W₂Mo₃Se₁₀, P(Se) (site 2 of 5) in a sheet, substituted fraction x = 1/20; HSE06; a: 3.287 Å; lattice parameter b: 28.50 Å; thickness between the outermost atoms: 3.347 Å; mean dopant-site bond length (CN = 3): 2.364 Å; per-atom area change ΔA/A_0: 0.271 %
Sc6Se5S (C2/m); r2SCAN; a: 6.659 Å; lattice parameter b: 11.54 Å; c lattice constant: 6.645 Å; ρ: 4.802 g cm⁻³; mean nearest-neighbour distance: 2.575 Å; conventional unit-cell parameter β: 109.3 °
C54-titanium disilicide, Fe(Ti), substituted fraction x = 1/12; r2SCAN; a: 4.738 Å; lattice parameter b: 8.173 Å; c lattice constant: 8.497 Å; mean dopant-site bond length (CN = 10): 2.617 Å; per-atom volume change ΔV/V_0: -1.763 %
tetragonal HfTe₄ (P4/mcc); r2SCAN; a: 6.638 Å; c lattice constant: 7.337 Å; ρ: 7.077 g cm⁻³; mean nearest-neighbour distance: 2.920 Å; min. internuclear distance: 2.903 Å
monoclinic PtPdTe₂Se₂ (P2₁/c); r2SCAN; a: 6.452 Å; lattice parameter b: 6.410 Å; c lattice constant: 6.462 Å; ρ: 8.914 g cm⁻³; mean nearest-neighbour distance: 2.613 Å; conventional unit-cell parameter β: 94.98 °
orthorhombic Mg₂InSbN₄ (Pmn2₁), Bi(Mg), substituted fraction x = 1/8; r2SCAN; a: 6.921 Å; lattice parameter b: 6.039 Å; c lattice constant: 5.561 Å; mean dopant-site bond length (CN = 4): 2.354 Å; per-atom volume change ΔV/V_0: 4.337 %
Sr2Ni4AlGe3 (P-4m2); r2SCAN; a: 4.142 Å; c lattice constant: 10.09 Å
cubic LiYPtGe (F4̄3m); HSE06; a: 6.486 Å; ρ: 8.850 g cm⁻³; mean nearest-neighbour distance: 2.809 Å; average nearest-neighbor distance around Y (CN = 8): 2.809 Å
trigonal SrInP (P3m1), Zn(In), substituted fraction x = 1/9; r2SCAN; a: 4.181 Å; c lattice constant: 5.540 Å; mean dopant-site bond length (CN = 3): 2.515 Å; per-atom volume change ΔV/V_0: -2.552 %
orthorhombic Cs₂CdS₂ (Ibam), Cu(Cd), substituted fraction x = 1/6; HSE06; a: 7.389 Å; lattice parameter b: 13.99 Å; c lattice constant: 6.771 Å; mean dopant-site bond length (CN = 4): 2.389 Å; per-atom volume change ΔV/V_0: -1.370 %
Tl2GeF6 (Fm-3m), Cl substituting for F, 1 in 24; r2SCAN; a: 8.568 Å; ⟨d_NN⟩ at the dopant site: 2.278 Å; per-atom volume change ΔV/V_0: 2.476 %
monoclinic ZnMoF₆ (C2/m); r2SCAN+rVV10; a: 5.058 Å; lattice parameter b: 8.110 Å; c lattice constant: 5.058 Å; ρ: 4.515 g cm⁻³; mean nearest-neighbour distance: 1.965 Å; conventional unit-cell parameter β: 102.6 °